{"formula": "BaLiSb", "sg": "No. 187", "xc": "DFT (PBEsol)", "remark": "doubtful", "mean electronic relative permittivity": 11.28, "mean lattice thermal conductivity at 300 K [W/(m K)]": 4.240, "lattice thermal conductivity across the c axis at 300 K [W/(m K)]": 4.346, "lattice thermal conductivity along the c axis at 300 K [W/(m K)]": 4.030, "mean lattice thermal conductivity at 300 K with a single isotope of each element [W/(m K)]": 4.352, "long-wavelength refractive index (mean over directions)": 3.359}